{"compound": "undercoordinated Si atom with three C neighbours near the interface of 4H-SiC/SiO2 on the polar faces of the 4H-SiC", "system": "0.8 Å into the 4H-SiC from interface 1, the Si face, (0001), of 4H-SiC against SiO2, total charge 0, reaction: Si-H → H in one of that atom's back bonds", "method": "HISS", "remark": "one path at one site in one model; the same calculation in HSE06 missed its lab check", "E_a,fwd [eV]": 3.60, "reverse energy barrier [eV]": 0.30, "reaction energy (negative = exothermic) [eV]": 3.30}
{"compound": "near-interface V_O, SiO2 on the polar faces of GaN", "system": "3.0 Å into the amorphous SiO2 from interface 1, the Ga face, (0001), of GaN against SiO2, total charge 0, reaction: Si-Si + H2 → Si-H + H-Si", "method": "HSE", "remark": "one path at one site in one model; may include a change elsewhere in the stack; not checked against measurements", "E_a,fwd [eV]": 2.64, "reverse energy barrier [eV]": 2.73, "reaction energy (negative = exothermic) [eV]": -0.09}
{"compound": "a regular Al-O bond near the interface of Al2O3 on Ge(001)", "system": "0.9 Å into the amorphous Al2O3 from interface 1, the upper (001) face of Ge against Al2O3, total charge 0, reaction: Al-O + H2 → Al-H + H-O", "method": "r²SCAN", "remark": "one path at one site in one model; not checked against measurements", "E_a,fwd [eV]": 2.28}
{"compound": "O₂Si≡Si• centre near the SiO2/Si(110) interface", "system": "1.4 Å into the amorphous SiO2 from interface 1, total charge 0, reaction: Si-H + H′2 → Si-H′ + HH′", "method": "HSE", "remark": "one path at one site in one model; this method missed its lab check", "E_a,fwd [eV]": 1.99, "reverse energy barrier [eV]": 2.42, "reaction energy (negative = exothermic) [eV]": -0.44}
{"compound": "unsaturated Si bond with three Si back-bonds near the SiO2/Si0.75Ge0.25(001) interface, Si0.75Ge0.25 being strained to Si", "system": "0.8 Å into the Si0.75Ge0.25 from interface 2, total charge 0, reaction: Si-H + H2O → Si-OH + H2", "method": "r2SCAN+rVV10", "remark": "one path at one site in one model; not checked against measurements", "E_a,fwd [eV]": 1.21, "reverse energy barrier [eV]": 1.41, "reaction energy (negative = exothermic) [eV]": -0.19}
{"compound": "an O vacancy near the interface of Al2O3 on As-terminated In0.5Ga0.5As(001)", "system": "1.0 Å into the amorphous Al2O3 from interface 1, the upper As-terminated (001) face of In0.5Ga0.5As against Al2O3, total charge 0, reaction: the O vacancy + H2 → 2 H on its cations", "method": "HISS", "remark": "one path at one site in one model; not checked against measurements", "E_a,fwd [eV]": 0.70}
{"compound": "oxygen vacancy (V_O) close to the interface between amorphous HfO2 and amorphous In3GaZn2O8", "system": "0.0 Å into the amorphous HfO2 from interface 2, total charge +2, reaction: H in the O vacancy + H on a nearby anion → the vacancy + H2", "method": "r²SCAN", "remark": "one path at one site in one model; the reactants have a lower arrangement; not checked against measurements", "E_a,fwd [eV]": 0.30, "reaction energy (negative = exothermic) [eV]": 0.14}
{"compound": "a Si dangling bond (backed by two Si and one O) near the interface of HfO2/SiO2 on Si(001)", "system": "0.5 Å into the Si from interface 4, the lower (001) face of Si against SiO2, total charge 0, reaction: Si-H + HCl → Si-Cl + H2", "method": "r²SCAN", "remark": "one path at one site in one model; not checked against measurements", "E_a,fwd [eV]": 0.95, "reverse energy barrier [eV]": 1.26, "reaction energy (negative = exothermic) [eV]": -0.31}
{"compound": "V_O near an interface of Hf0.5Zr0.5O2/SiO2/Si(001)", "system": "0.1 Å into the amorphous Hf0.5Zr0.5O2 from interface 2, the first interface of SiO2 with Hf0.5Zr0.5O2, total charge 0, reaction: the O vacancy + H2 → 2 H on its cations", "method": "RPBE", "remark": "one path at one site in one model; not checked against measurements", "E_a,fwd [eV]": 0.14, "reverse energy barrier [eV]": 1.51, "reaction energy (negative = exothermic) [eV]": -1.36}
{"compound": "O vacancy in the vicinity of the a-InGaZnO4/a-SiO2 interface (model no. 2)", "system": "5.4 Å into the amorphous SiO2 from interface 1, total charge 0, reaction: Si-Si + H2 → Si-H + H-Si", "method": "HSE", "remark": "one path at one site in one model; may include a change elsewhere in the stack; not checked against measurements", "E_a,fwd [eV]": 2.18, "reverse energy barrier [eV]": 2.64, "reaction energy (negative = exothermic) [eV]": -0.46}
{"compound": "oxygen vacancy near the interface of a HfO2/SiO2 bilayer on (001)-oriented Si0.75Ge0.25 strained to the lattice parameter of Si", "system": "0.3 Å into the Si0.75Ge0.25 from interface 1, the upper (001) face of Si0.75Ge0.25 against SiO2, total charge 0, reaction: among the atoms of Si-Si + HCl, a step that breaks Si-Si and O-H and forms Si-H and Si-H", "method": "HISS", "remark": "one path at one site in one model; a more direct path may be much lower; not checked against measurements", "E_a,fwd [eV]": 2.09}
{"compound": "an O vacancy near the interface of GeO2 on Ge(001)", "system": "5.1 Å into the amorphous GeO2 from interface 2, total charge 0, reaction: Ge-Ge + H2 → Ge-H + H-Ge", "method": "r2SCAN+rVV10", "remark": "one path at one site in one model; may include a change elsewhere in the stack; not checked against measurements", "E_a,fwd [eV]": 1.54, "reverse energy barrier [eV]": 2.41, "reaction energy (negative = exothermic) [eV]": -0.86}
{"compound": "near-interface V_N, Si3N4 on the polar faces of GaN", "system": "1.8 Å into the amorphous Si3N4 from interface 2, the N face, (000-1), of GaN against Si3N4, total charge +2, reaction: H in the N vacancy → the vacancy + H on a nearby anion", "method": "HSE", "remark": "one path at one site in one model; not checked against measurements", "E_a,fwd [eV]": 3.11, "reverse energy barrier [eV]": 1.34, "reaction energy (negative = exothermic) [eV]": 1.77}
{"compound": "oxygen vacancy (V_O) close to the interface between amorphous HfO2 and amorphous InGaZn4O7", "system": "2.9 Å into the amorphous InGaZn4O7 from interface 2, total charge +2, reaction: H in the O vacancy + H on a nearby anion → the vacancy + H2", "method": "r²SCAN", "remark": "one path at one site in one model; the reactants have a lower arrangement; not checked against measurements", "E_a,fwd [eV]": 0.70, "reaction energy (negative = exothermic) [eV]": 0.61}
{"compound": "oxygen vacancy (V_O) close to the interface between amorphous HfO2 and amorphous InGa3Zn2O8", "system": "2.6 Å into the amorphous InGa3Zn2O8 from interface 2, total charge +2, reaction: H in the O vacancy + H on a nearby anion → the vacancy + H2", "method": "r²SCAN", "remark": "one path at one site in one model; the reactants have a lower arrangement; not checked against measurements", "E_a,fwd [eV]": 0.50, "reaction energy (negative = exothermic) [eV]": 0.28}
{"compound": "Si DB with N_2O backbonding near the Si4O5N2/Si(001) interface", "system": "1.9 Å into the amorphous Si4O5N2 from interface 1, total charge 0, reaction: Si• + H2 → Si-H + H", "method": "r²SCAN", "remark": "one path at one site in one model; not checked against measurements", "E_a,fwd [eV]": 0.62, "reverse energy barrier [eV]": 0.10, "reaction energy (negative = exothermic) [eV]": 0.52}